AlSi3N5 (P1)
functional: the learned potential PET-MAD, at its own relaxed structure and not DFT's
equilibrium volume predicted by a machine-learned interatomic potential: 10.53 Å3/atom
MLIP formation energy (MLIP-relaxed structures): -1.201 eV/atom
MLIP energy above competing phases (MLIP-relaxed structures): 147 meV atom⁻¹

LaCo2F7 (Imma)
functional: the learned potential PET-OMATPES, at its own relaxed structure and not DFT's
equilibrium volume predicted by a machine-learned interatomic potential: 14.10 Å3/atom
MLIP formation energy (MLIP-relaxed structures): -3.046 eV/atom
MLIP energy above competing phases (MLIP-relaxed structures): 117 meV atom⁻¹

In2O (P-3m1)
functional: the learned potential PET-MAD, at its own relaxed structure and not DFT's
equilibrium volume predicted by a machine-learned interatomic potential: 19.68 Å3/atom
MLIP formation energy (MLIP-relaxed structures): -0.737 eV/atom
MLIP energy above competing phases (MLIP-relaxed structures): 293 meV atom⁻¹

HfTe (P4/nmm)
functional: the learned potential PET-MAD, at its own relaxed structure and not DFT's
equilibrium volume predicted by a machine-learned interatomic potential: 25.91 Å3/atom
MLIP formation energy (MLIP-relaxed structures): -0.854 eV/atom
MLIP energy above competing phases (MLIP-relaxed structures): -40 meV atom⁻¹

GaSi3N5 (C2/m)
functional: the learned potential PET-MAD, at its own relaxed structure and not DFT's
equilibrium volume predicted by a machine-learned interatomic potential: 11.22 Å3/atom
MLIP formation energy (MLIP-relaxed structures): -1.033 eV/atom
MLIP energy above competing phases (MLIP-relaxed structures): 99 meV atom⁻¹

Ru2P2Se (P63/mmc)
functional: the learned potential PET-MAD, at its own relaxed structure and not DFT's
equilibrium volume predicted by a machine-learned interatomic potential: 16.01 Å3/atom
MLIP formation energy (MLIP-relaxed structures): -0.418 eV/atom
MLIP energy above competing phases (MLIP-relaxed structures): 235 meV atom⁻¹

Sc2Si (Cmcm)
functional: the learned potential PET-MAD, at its own relaxed structure and not DFT's
equilibrium volume predicted by a machine-learned interatomic potential: 20.26 Å3/atom
MLIP formation energy (MLIP-relaxed structures): -0.682 eV/atom
MLIP energy above competing phases (MLIP-relaxed structures): 54 meV atom⁻¹

InGa2 (R-3m)
functional: the learned potential PET-MAD, at its own relaxed structure and not DFT's
equilibrium volume predicted by a machine-learned interatomic potential: 22.00 Å3/atom
MLIP formation energy (MLIP-relaxed structures): 0.032 eV/atom
MLIP energy above competing phases (MLIP-relaxed structures): 32 meV atom⁻¹

Ba2NiGe2P5 (C2/m)
functional: the learned potential PET-OMATPES, at its own relaxed structure and not DFT's
equilibrium volume predicted by a machine-learned interatomic potential: 22.98 Å3/atom
MLIP formation energy (MLIP-relaxed structures): -0.593 eV/atom
MLIP energy above competing phases (MLIP-relaxed structures): 152 meV atom⁻¹

Ga22Si2O13 (C2/m)
functional: the learned potential PET-MAD, at its own relaxed structure and not DFT's
equilibrium volume predicted by a machine-learned interatomic potential: 14.96 Å3/atom
MLIP formation energy (MLIP-relaxed structures): -1.198 eV/atom
MLIP energy above competing phases (MLIP-relaxed structures): 141 meV atom⁻¹

Co2InP2 (I4/mmm)
functional: the learned potential PET-OMATPES, at its own relaxed structure and not DFT's
equilibrium volume predicted by a machine-learned interatomic potential: 16.76 Å3/atom
MLIP formation energy (MLIP-relaxed structures): -0.257 eV/atom
MLIP energy above competing phases (MLIP-relaxed structures): 191 meV atom⁻¹

MnSi2 (P4/mmm)
functional: the learned potential PET-OMATPES, at its own relaxed structure and not DFT's
equilibrium volume predicted by a machine-learned interatomic potential: 12.69 Å3/atom
MLIP formation energy (MLIP-relaxed structures): -0.228 eV/atom
MLIP energy above competing phases (MLIP-relaxed structures): 31 meV atom⁻¹

Ba2NiAs2 (Cmmm)
functional: the learned potential PET-OMATPES, at its own relaxed structure and not DFT's
equilibrium volume predicted by a machine-learned interatomic potential: 29.31 Å3/atom
MLIP formation energy (MLIP-relaxed structures): -0.987 eV/atom
MLIP energy above competing phases (MLIP-relaxed structures): 126 meV atom⁻¹

Sn16Ge (Fd-3m)
functional: the learned potential PET-MAD, at its own relaxed structure and not DFT's
equilibrium volume predicted by a machine-learned interatomic potential: 39.89 Å3/atom
MLIP formation energy (MLIP-relaxed structures): 0.056 eV/atom
MLIP energy above competing phases (MLIP-relaxed structures): 56 meV atom⁻¹

Sr2TiSiO6 (Pc)
functional: the learned potential PET-MAD, at its own relaxed structure and not DFT's
equilibrium volume predicted by a machine-learned interatomic potential: 13.40 Å3/atom
MLIP formation energy (MLIP-relaxed structures): -3.268 eV/atom
MLIP energy above competing phases (MLIP-relaxed structures): 111 meV atom⁻¹

Ba2ScVN4 (Pca21)
functional: the learned potential PET-OMATPES, at its own relaxed structure and not DFT's
equilibrium volume predicted by a machine-learned interatomic potential: 17.29 Å3/atom
MLIP formation energy (MLIP-relaxed structures): -1.353 eV/atom
MLIP energy above competing phases (MLIP-relaxed structures): 163 meV atom⁻¹